First-principles data

Within rev-vdW-DF2, MoW3S8 [Imm2] (-1% uniaxial strain parallel to [100]) is found to have a hole effective mass (harmonic mean over directions) of 0.734 mₑ, a strain energy per atom of 1.380 meV/atom and a σ_uniaxial (tensile > 0) of -2.347 GPa. SrOsF6 [R-3] was studied in SevenNet-l3i5 (machine-learned potential), where its atomic volume equals 13.4 Å³ per atom. Within PET-OMat-S (machine-learned potential), GaPd6Te [P4/mmm] is found to have a B_0 of 129 GPa. strontium nickelate [Pm-3m] was studied in r²SCAN+SOC, where its DOS within ~0.2 eV of E_F equals 0.844 states/eV per atom and its magnitude of the largest atomic orbital magnetic moment equals 0.061 μ_B. VW4Ge3 [I4/mcm] (-0.75% biaxial strain in the (001) plane) was studied in r²SCAN, where its length of lattice vector a equals 9.752 Å, its lattice constant c equals 4.920 Å, its density equals 14.26 g/cm^3, its mean distance to the closest neighbouring atom equals 2.540 Å, its shortest center-to-vertex distance in the V coordination polyhedron equals 2.460 Å and its longest center-to-vertex distance in the V coordination polyhedron equals 2.561 Å. strontium hafnate [Cmcm] was studied in HSE06+BSE, where its index of refraction at 589 nm (excitons included) equals 1.804. magnesium germanium phosphide [I-42d] (under biaxial strain of +2% in the (001) plane) was studied in HSE, where its atomic volume equals 22.2 Å³ per atom. Cu3CoPt2Ni2 [Pmmm] was studied in r²SCAN (remark: doubtful: it includes the strain energy of another functional's geometry), where its enthalpy of formation equals -0.06 eV atom⁻¹. Within GFN1-xTB (tight binding), WCo3Si5 [I-4m2] (under biaxial strain of +1.6% in the (001) plane) is found to have an atomic volume of 14.6 Å³ per atom. Within r²SCAN, Fe11Si [Cmmm] is found to have a length of lattice vector a of 4.031 Å, a lattice parameter b of 12.12 Å, a lattice constant c of 5.671 Å, a density of 7.703 g/cm^3, a mean distance to the closest neighbouring atom of 2.456 Å and a shortest center-to-vertex distance in the Fe coordination polyhedron of 2.451 Å. Within G0W0+BSE, Li2SrPH [Cmcm] is found to have an index of refraction at 589 nm (excitons included) of 2.729. Within r²SCAN+D3(BJ), AsTe2 [R-3m] (on the lattice of AsSe2) is found to have a mean distance to the closest neighbouring atom of 2.764 Å and an average Te-site bond length (3 nearest neighbors) of 2.764 Å.